cobalt disilicide (CoSi2) (Fm-3m), free-standing (110) nanofilm (thickness 0.75 nm), slab of 4 atomic layers, ordered H adlayer (5 atoms/nm²) on the top surface by r2SCAN meta-GGA (remark: not checked against measurements) → hydrogen adsorption energy ΔE_ads per adatom (referenced to ½ H2, negative if favorable, without zero-point correction) -0.38 eV
ruthenium aluminide (RuAl) (Pm-3m), free-standing (100) nanofilm (thickness 0.75 nm), 5-atomic-layer slab, Al termination on both surfaces, ordered H overlayer adsorbed on the upper one at a coverage of 5.6 atoms/nm² by RPBE on rescaled r²SCAN geometries (remark: not checked against measurements) → hydrogen adsorption energy ΔE_ads per adatom (referenced to ½ H2, negative if favorable, without zero-point correction) -0.01 eV
nickel disilicide (NiSi2) (Fm-3m), free-standing (111) nanofilm (thickness 0.62 nm), 6 atomic planes, both surfaces ending in Si 0.78 Å above the adjacent Ni plane as cut, ordered H overlayer adsorbed on the upper surface at a coverage of 8 atoms nm⁻² by RPBE on rescaled r²SCAN geometries (remark: not checked against measurements) → hydrogen adsorption energy ΔE_ads per adatom (referenced to ½ H2, negative if favorable, without zero-point correction) -0.09 eV
tungsten disilicide (WSi2) (I4/mmm), free-standing (110) nanofilm (thickness 0.68 nm), slab of 3 atomic layers, ordered H adlayer (5.6 atoms/nm²) on the top surface by RPBE on rescaled r²SCAN geometries (remark: not checked against measurements) → hydrogen adsorption energy ΔE_ads per adatom (referenced to ½ H2, negative if favorable, without zero-point correction) -0.18 eV
rhodium (Rh) (Fm-3m), free-standing (100) nanofilm (thickness 1.14 nm), slab of 6 atomic layers, ordered H adlayer (6.9 atoms/nm²) on the top surface by r2SCAN meta-GGA (remark: not checked against measurements) → hydrogen adsorption energy ΔE_ads per adatom (referenced to ½ H2, negative if favorable, without zero-point correction) -0.60 eV
molybdenum (Mo) (Im-3m), free-standing (110) nanofilm (thickness 0.67 nm), slab of 3 atomic layers, ordered H adlayer (7.1 atoms/nm²) on the top surface by PBEsol on rescaled r²SCAN geometries (remark: not checked against measurements) → hydrogen adsorption energy ΔE_ads per adatom (referenced to ½ H2, negative if favorable, without zero-point correction) -0.96 eV
cobalt aluminide (CoAl) (Pm-3m), free-standing (110) nanofilm (thickness 1.2 nm), slab of 6 atomic layers, ordered H adlayer (8.9 atoms/nm²) on the top surface by GGA-PBEsol (remark: not checked against measurements) → hydrogen adsorption energy ΔE_ads per adatom (referenced to ½ H2, negative if favorable, without zero-point correction) -0.90 eV
Al (Fm-3m), free-standing 0.69 nm thick (111) film, 3 atomic layers, with 7.3 H atoms/nm² adsorbed in an ordered layer on the top face by RPBE on rescaled r²SCAN geometries (remark: not checked against measurements) → hydrogen adsorption energy ΔE_ads per adatom (referenced to ½ H2, negative if favorable, without zero-point correction) 0.41 eV
nickel monosilicide (NiSi) (Pnma), free-standing (010) nanofilm (thickness 0.67 nm), slab of 4 atomic layers, ordered H adlayer (3.5 atoms/nm²) on the top surface by r2SCAN meta-GGA (remark: not checked against measurements) → hydrogen adsorption energy ΔE_ads per adatom (referenced to ½ H2, negative if favorable, without zero-point correction) -0.51 eV
molybdenum phosphide (MoP) (P-6m2), free-standing (10-10) nanofilm (thickness 0.84 nm), thickness: 6 atomic layers, termination: asymmetric (P on top), adsorbate: H (ordered, top side only), coverage: 9.7 atoms/nm² by PBEsol on rescaled r²SCAN geometries (remark: not checked against measurements) → hydrogen adsorption energy ΔE_ads per adatom (referenced to ½ H2, negative if favorable, without zero-point correction) -0.38 eV
IrAl (Pm-3m), free-standing (110) nanofilm (thickness 1.06 nm), slab of 5 atomic layers, ordered H adlayer (7.9 atoms/nm²) on the top surface by RPBE on rescaled r²SCAN geometries (remark: not checked against measurements) → hydrogen adsorption energy ΔE_ads per adatom (referenced to ½ H2, negative if favorable, without zero-point correction) -0.52 eV
iridium (Ir) (Fm-3m), free-standing (111) nanofilm (thickness 3.11 nm), slab of 14 atomic layers, ordered H adlayer (7.8 atoms/nm²) on the top surface by PBEsol on rescaled r²SCAN geometries (remark: not checked against measurements) → hydrogen adsorption energy ΔE_ads per adatom (referenced to ½ H2, negative if favorable, without zero-point correction) -0.60 eV
nickel monoaluminide (NiAl) (Pm-3m), free-standing (100) nanofilm (thickness 1.29 nm), 9-atomic-layer slab, Al termination on both surfaces, ordered H overlayer adsorbed on the upper one at a coverage of 6.1 atoms/nm² by r2SCAN meta-GGA (remark: not checked against measurements) → hydrogen adsorption energy ΔE_ads per adatom (referenced to ½ H2, negative if favorable, without zero-point correction) -0.39 eV
scandium trialuminide (Al3Sc) (Pm-3m), free-standing (110) nanofilm (thickness 0.72 nm), 5-atomic-layer slab, Al termination on both surfaces, ordered H overlayer adsorbed on the upper one at a coverage of 4.2 atoms/nm² by r2SCAN meta-GGA (remark: not checked against measurements) → hydrogen adsorption energy ΔE_ads per adatom (referenced to ½ H2, negative if favorable, without zero-point correction) -0.32 eV